First-principles data

Q: What does r²SCAN+DMFT at 600 K with a fixed double counting give for cubic Fe4ZrSc (F-43m, #216) (double counting: fixed, bands: r2scan, kelvin: 600)?
A: The magnetic ions' share of the states at the poorer edge of the gap by DMFT, taken as 0 if there is no gap or a wide band sets it is 0.00 %.

Task: estimate the PBEsol+DMFT at 600 K with a fixed double counting result for orthorhombic MoTi2C3 (Pnma, #62).
Answer: magnetic ions' share of the states at the poorer edge of the gap by DMFT, taken as 0 if there is no gap or a wide band sets it 0.00 %

Task: estimate the PBEsol+DMFT at 600 K with a fixed double counting result for Co4NiIr5 (Amm2) (double counting: fixed, bands: pbesol, kelvin: 600).
Answer: magnetic ions' share of the states at the poorer edge of the gap by DMFT, taken as 0 if there is no gap or a wide band sets it 0.00 %

Task: estimate the r²SCAN+DMFT at 600 K with a fixed double counting result for tetragonal Co4Ge (I4/m, #87) (double counting: fixed, bands: r2scan, kelvin: 600).
Answer: magnetic ions' share of the states at the poorer edge of the gap by DMFT, taken as 0 if there is no gap or a wide band sets it 0.00 %

Task: estimate the PBEsol+DMFT at 600 K with a fixed double counting result for NbVSe6 (P21/m) (double counting: fixed, bands: pbesol, kelvin: 600).
Answer: magnetic ions' share of the states at the poorer edge of the gap by DMFT, taken as 0 if there is no gap or a wide band sets it 0.00 %

Q: What does r²SCAN+DMFT at 600 K with a fixed double counting give for monoclinic Mo6CoTe6 (C2/m, #12) (double counting: fixed, bands: r2scan, kelvin: 600)?
A: The magnetic ions' share of the states at the poorer edge of the gap by DMFT, taken as 0 if there is no gap or a wide band sets it is 0.00 %.

Q: What does PBEsol+DMFT at 600 K with a fixed double counting give for cubic InHfCo2 (Fm-3m, #225) (double counting: fixed, bands: pbesol, kelvin: 600)?
A: The magnetic ions' share of the states at the poorer edge of the gap by DMFT, taken as 0 if there is no gap or a wide band sets it is 0.00 %.

Task: estimate the PBEsol+DMFT at 600 K with J = 0.3 eV and a fixed double counting result for tetragonal CoCaN (P42/mmc, #131) (j: 0.3, double counting: fixed, bands: pbesol, kelvin: 600).
Answer: magnetic ions' share of the states at the poorer edge of the gap by DMFT, taken as 0 if there is no gap or a wide band sets it 0.00 %

Task: estimate the PBEsol+DMFT at 600 K with a fixed double counting result for tetragonal CrVC (P4/nmm, #129) (double counting: fixed, bands: pbesol, kelvin: 600).
Answer: magnetic ions' share of the states at the poorer edge of the gap by DMFT, taken as 0 if there is no gap or a wide band sets it 0.00 %

Task: estimate the r²SCAN+DMFT at 600 K with a fixed double counting result for monoclinic Al10Co3Fe7 (P2/m, #10).
Answer: magnetic ions' share of the states at the poorer edge of the gap by DMFT, taken as 0 if there is no gap or a wide band sets it 0.00 %

Task: estimate the r²SCAN+DMFT at 600 K with a fixed double counting result for monoclinic Co5Ba2P4 (C2/m, #12).
Answer: magnetic ions' share of the states at the poorer edge of the gap by DMFT, taken as 0 if there is no gap or a wide band sets it 0.00 %

Q: What does PBEsol+DMFT at 600 K with a fixed double counting give for ScTi2Nb5S12 (P321) (double counting: fixed, bands: pbesol, kelvin: 600)?
A: The magnetic ions' share of the states at the poorer edge of the gap by DMFT, taken as 0 if there is no gap or a wide band sets it is 0.00 %.

Task: estimate the PBEsol+DMFT at 600 K with a fixed double counting result for tetragonal Zn4CoLa2 (P4/nmm, #129) (double counting: fixed, kelvin: 600).
Answer: magnetic ions' share of the states at the poorer edge of the gap by DMFT, taken as 0 if there is no gap or a wide band sets it 0.00 %

Q: What does PBEsol+DMFT at 600 K give for orthorhombic GaCrVN (Pmma, #51) (double counting: following, bands: pbesol, kelvin: 600)?
A: The magnetic ions' share of the states at the poorer edge of the gap by DMFT, taken as 0 if there is no gap or a wide band sets it is 0.00 %.

Task: estimate the PBEsol+DMFT at 600 K with a fixed double counting result for high-pressure monoclinic NbS3.
Answer: magnetic ions' share of the states at the poorer edge of the gap by DMFT, taken as 0 if there is no gap or a wide band sets it 0.00 %

Task: estimate the PBEsol+DMFT at 600 K with a fixed double counting result for tetragonal AlPd5Co2S2 (I4/mmm, #139) (double counting: fixed, bands: pbesol, kelvin: 600).
Answer: magnetic ions' share of the states at the poorer edge of the gap by DMFT, taken as 0 if there is no gap or a wide band sets it 0.00 %